At the r2SCAN level, HfSb on amorphous ZrO2 (remark: a learned potential made the glass) shows a metal work function after separation from the dielectric of 3.84 eV and an unrelaxed W<sub>ad</sub> of 2.08 J/m^2.
At the r2SCAN level, Al<sub>2</sub>Ti<sub>5</sub>N<sub>3</sub> (space group R-3m, #166) shows a B<sub>0</sub> of 182 GPa.
At the r2SCAN level, Y<sub>2</sub>MgNi<sub>16</sub> (01-15) (space group R3m, #160) shows an E<sub>surf</sub> of 2.13 J/m^2.
According to r2SCAN with HSE06 band edges, CoAl on BP(001) (remark: this method failed a lab check: a barrier's change between two contacts on one III–V crystal; this method failed a lab check: a barrier's change between two nitrides or other such compounds on Si or Ge) has an electron Schottky barrier of 0.866 eV and a hole Schottky barrier of 1.08 eV.
At the r2SCAN+rVV10 with HSE06 band edges level, WSSe monolayer (Se side down) on an Ir(110) electrode (remark: this method failed a lab check: a barrier's change between two contacts, against spectra) shows an electron Schottky barrier of 1.04 eV and a hole Schottky barrier of 0.893 eV.
At the r2SCAN+rVV10 level, BaZnOS(010)/NaI(100) shows a separation work of 0.290 J/m^2, a d<sub>min</sub> (film–substrate) of 2.86 angstrom and an interfacial dipole energy of 0.591 eV.
At the r2SCAN+rVV10 with HSE06 band edges level, the SrCuAs(10-12)/InP(110) interface shows a valence band offset (film relative to the substrate) of 1.15 eV and a conduction band offset (film relative to the substrate) of 0.294 eV.
At the r2SCAN+rVV10 with HSE06 band edges level, Cs<sub>2</sub>ZrCl<sub>6</sub>(110) covered by HfW<sub>2</sub>(110) (remark: this method failed a lab check: a barrier's change between two metals on one substrate) shows an electron Schottky barrier of 0.403 eV and a hole Schottky barrier of 4.52 eV.
At the r2SCAN+rVV10 with HSE06 band edges level, Fm-3m ErAs(100) on F-43m CdSe(100) (remark: this method failed a lab check: a barrier's change between two metals on one substrate; 4f levels left out) shows an electron Schottky barrier of 0.0777 eV and a hole Schottky barrier of 1.31 eV.
At the r2SCAN+rVV10 level, F-43m HfPdSn(110) on I-42d CdSnAs2(110) shows a separation work of 2.17 J/m^2, a d<sub>min</sub> (film–substrate) of 2.53 angstrom and an interfacial dipole energy of 0.151 eV.
According to r2SCAN+rVV10, Na(100)/CaO(100) has a d<sub>min</sub> (film–substrate) of 2.43 angstrom and an interfacial dipole energy of 1.17 eV.
According to r2SCAN+rVV10 with HSE06 band edges, P63mc CdS(10-10) on Pnma Ca2Ge(001) has a valence band offset (film relative to the substrate) of -2.46 eV and a conduction band offset (film relative to the substrate) of -0.964 eV.